DFT results

SCAN0 run on K2Y4Cu4Se9 in C2/m, #12 finished: calculated width of the largest electronic gap close to EF = 2.522 eV, calculated energy separation between the highest filled and lowest empty states = 2.522 eV
HSE06 run on CrFCl2 in Immm, #71, S dopant on a Cl site, 1 in 16 finished: calculated width of the largest electronic gap close to EF = 2.471 eV, calculated energy separation between the highest filled and lowest empty states = 2.471 eV, net spin magnetic moment per cell = 1 Bohr magnetons, largest atomic spin magnetic moment = 2.584 Bohr magnetons